Simulation summary

| formula | case | functional | dTS(Si-H), breaking bond [Å] | magnitude of the imaginary frequency at the transition state in the rigid-slab approximation [1/cm] | transition-state net Bader charge of the adsorbate [e] | zero-point energy correction to the forward activation energy [eV] |
|---|---|---|---|---|---|---|
| Si₃H₈* → SiH₃SiH₂SiH₂* + H* on tetragonal WSi₂(112), Si-terminated, 4.0 N(CH₃)₂ nm⁻² precoverage | 1.24 nm² cell | rev-vdW-DF2 | 1.65 | 229 | -0.25 | -0.07 |
| surface reaction SiH₂I₂(ads) → SiHI₂(ads) + H(ads) on Co/Si-terminated CoSi(100) initially covered with PF₃ at 4.3 per nm² | 1.17 nm² cell | rev-vdW-DF2 | 2.30 | 407 | -0.01 | -0.07 |